Simulation summary

Ag1 Bi2 La1 (P4/nmm) / PET-OMat-S (machine-learned potential) / lowest q = 0 optical phonon frequency ν$_{opt}$ (minus sign if imaginary) 37.21 cm^-1
Cd1 Na1 O2 Tl1 (C2/m) / r2SCAN meta-GGA / lowest q = 0 optical phonon frequency ν$_{opt}$ (minus sign if imaginary) 33.65 cm^-1
C3 Pb1 Si3 Sn1 (Pm) / PET-OMAD-S (machine-learned potential) (remark: doubtful: it relaxed to a cell whose proportions differ from the given one's by over 8%) / lowest q = 0 optical phonon frequency ν$_{opt}$ (minus sign if imaginary) 76.14 cm^-1
Ba1 O6 W1 Zr1 (P312) / r2SCAN meta-GGA / hole effective mass (harmonic mean over directions) 1.171 m0
C1 Sb1 Ta2 (P6$_3$/mmc) / r2SCAN meta-GGA / mean density of states in a window of roughly ±0.2 eV centred on E$_F$ 0.426 states/eV per atom
BaMg2Cu2 (I4/mmm) / PET-OMat-S (machine-learned potential) / lowest q = 0 optical phonon frequency ν$_{opt}$ (minus sign if imaginary) 90.76 cm^-1
Al4 As4 Ga2 N1 P1 (Cm) / HSE06 hybrid DFT (remark: doubtful: it includes the strain energy of another functional's geometry) / formation energy from the elements -0.56 eV per atom
Cd4 S5 Zn1 (I$\bar{4}$m2) / DFT (PBEsol) (remark: without LO-TO splitting) / ω$_{max}$(Γ) 300 cm^-1
InS (Pnnm), +1% biaxial strain in the (001) plane, other dimensions held / r2SCAN meta-GGA / avg. NN distance r$_{NN}$ 2.537 Å / minimum distance from S to its nearest neighbors 2.537 Å / longest S–X distance (X = first-shell neighbor) 2.559 Å
WZnAl2 (I-4m2) / PET-MAD-S 1.6 (machine-learned potential) / cell volume per atom 14.6 Å^3/atom
Hf2 Se6 Ti1 (P$\bar{3}$m1), in the unit cell of Hf$_2$TiS$_6$ / r2SCAN+D3(BJ) (remark: without LO-TO splitting) / ω$_{max}$(Γ) 318 cm^-1
zinc-blende SiGe (F-43m), +2% biaxial strain in the (110) plane, other dimensions held / HSE06 hybrid DFT / calculated band gap E$_g$ 1.04 eV; vs expt.: Si0.5Ge0.5 (alloy, amorphous): optical gap 1.45 eV (film, hydrogenated a-Si,Ge:H, about 50 at.% Ge, glow discharge, Tauc plot)